HSE06 predicts that C on O's site next to Y on Zr's site in monoclinic ZrO2 (space group P21/c) (charge 0, spin 1/2, on the O site with 3 Zr at a mean 2.09 Å, about C1 symmetry, nucleus: Zr with 6 O at 2.09 to 2.31 Å and 1 C at 2.25 Å, 2.25 Å from the atom with the most spin) has a ⁹¹Zr quadrupole coupling constant CQ of -28.8 MHz, a quadrupole asymmetry parameter of 0.27, a net spin within the atom's Voronoi cell of 0.016 electrons, an integrated s spin density inside the atomic PAW sphere of -0.001 electrons, a d-orbital spin population in the atom's PAW sphere of 0.007 electrons and a f-projected spin magnetization within the atom's PAW sphere of 0.001 electrons.